Calculated properties

compound  symmetry  system  theory  remark  result  observed
Au  -  at p = 4 GPa  PBE  -  electronic density of states near the Fermi level (within about 0.2 eV) 0.285 states/eV per atom; ⟨vF⟩ 13.43 10⁵ m/s  -
Ru2NbTi  P4/mmm, tetragonal  -  LDA  -  electronic density of states near the Fermi level (within about 0.2 eV) 0.767 states/eV per atom; ⟨vF⟩ 3.497 10⁵ m/s  -
VZrSi2  Pmc21, orthorhombic  -  WC  -  electronic density of states near the Fermi level (within about 0.2 eV) 0.646 states/eV per atom  -
FeCo4  C2/m  -  PBEsol  -  electronic density of states near the Fermi level (within about 0.2 eV) 1.004 states/eV per atom; DOS spin polarization near EF -65.37 %; maximum atom-resolved spin moment 2.481 μ_B  -
IrPd  R-3m, rhombohedral  +2.4% biaxial strain in (0001), no Poisson relaxation  r²SCAN  -  electronic density of states near the Fermi level (within about 0.2 eV) 1.217 states/eV per atom; ⟨vF⟩ 4.007 10⁵ m/s; E_strain 31.15 meV atom⁻¹; mean in-plane stress σ∥ (positive = tensile) 13.34 GPa  -
ordered Hf0.6Ti0.4N  R-3m, rhombohedral  uniaxially strained by +2% along [0001]  PBE  -  electronic density of states near the Fermi level (within about 0.2 eV) 0.368 states/eV per atom; E_strain 4.499 meV atom⁻¹; uniaxial tensile stress (negative in compression) 6.823 GPa  -
NbWC  P3m1  +1% uniaxial strain along [11-20]  r²SCAN  -  electronic density of states near the Fermi level (within about 0.2 eV) 0.343 states/eV per atom; ⟨vF⟩ 6.613 10⁵ m/s  -
Cr2CN  P-6m2, hexagonal  +2.4% biaxial strain in (10-10), no Poisson relaxation  PBEsol  -  electronic density of states near the Fermi level (within about 0.2 eV) 0.499 states/eV per atom; E_strain 26.69 meV atom⁻¹; mean in-plane stress σ∥ (positive = tensile) 21.42 GPa  -
ordered Hf0.5Zr0.5N  Pmmn, orthorhombic  (001) plane strained biaxially by -2%  r²SCAN  -  electronic density of states near the Fermi level (within about 0.2 eV) 0.233 states/eV per atom; mean in-plane stress σ∥ (positive = tensile) -13.16 GPa  -
Ti2AlN  P63/mmc  -  PBEsol  -  electronic density of states near the Fermi level (within about 0.2 eV) 0.459 states/eV per atom  -
HfNbO4  Cmmm, orthorhombic  -  PBE  -  electronic density of states near the Fermi level (within about 0.2 eV) 0.489 states/eV per atom; GH 88.48 GPa; isotropic Young's modulus in the Voigt–Reuss–Hill (VRH) scheme 233.6 GPa; Hill-averaged Poisson ratio 0.320; polycrystalline P-wave velocity 6.704 km s⁻¹; transverse elastic wave velocity in the polycrystal 3.449 km s⁻¹  -
SrHfCu2Sb4  P4mm  -  rSCAN  -  electronic density of states near the Fermi level (within about 0.2 eV) 0.355 states/eV per atom  -
tetrataenite (FeNi)  -  -  PBEsol  -  electronic density of states near the Fermi level (within about 0.2 eV) 0.636 states/eV per atom; ⟨vF⟩ 4.566 10⁵ m/s; DOS spin polarization near EF -31.94 %; maximum atom-resolved spin moment 2.535 μ_B  Fe0.5Ni0.5 (alloy, Fm-3m): ordered moment 2.6 μB (for Fe, neutron diffraction and magnetometry)
ordered SnSe0.5Te0.5  -  ultrathin sheet, with the lattice vectors of Ge2SeTe  LDA  -  electronic density of states near the Fermi level (within about 0.2 eV) 0.239 states/eV per atom  -
MoTi2N3  P-3m1, trigonal  at p = 5 GPa  optB86b-vdW  -  electronic density of states near the Fermi level (within about 0.2 eV) 0.499 states/eV per atom  -
B2 MnPt  -  -  PBEsol  not the ground state  electronic density of states near the Fermi level (within about 0.2 eV) 0.613 states/eV per atom; ⟨vF⟩ 5.645 10⁵ m/s; DOS spin polarization near EF -40.64 %; maximum atom-resolved spin moment 3.840 μ_B; unscreened plasma energy averaged over polarisation directions 6.793 eV; orientation-averaged ρλ product 7.567 10⁻¹⁶ Ω m²  MnPt (tetragonal, P4/mmm): ordered moment 4.3 μB (for Mn, 290 K)